Calculated properties

Ba$_{5}$CaTe$_{6}$ (C2/m, monoclinic) was studied in r2SCAN+rVV10, where its energy above hull equals 24 meV/atom, its cohesive energy equals 4.42 eV/atom, its density equals 5.00 g/cm³ and its formation energy with spin-orbit coupling equals -2.052 eV/atom. Within r2SCAN meta-GGA, BaCuIrO6 (C2) is found to have a theoretical least direct gap of 0.63 eV.